Calculated properties

DFT (r2SCAN) gives gold substituting for titanium in tetragonal O$_3$SrTi (I4/mcm) (charge -3, atom: Sr with 10 O at 2.54 to 3.13 Å and 1 Au at 2.89 Å, 2.9 Å from the defect) a ground-state partial charge on strontium from Bader analysis of 1.57 e and a change in Sr Bader charge relative to the perfect crystal of -0.06 e. r2SCAN+rVV10 gives one Sr atom on a substrate-free 1T-HfS$_2$ single layer with an isolated S vacancy in the upper atomic plane of S (at the site where it settles coming from above) a Sr Bader charge of 1.48 e, a minimum Sr–S distance of 2.91 angstrom and a minimum Sr–Hf distance of 3.59 angstrom.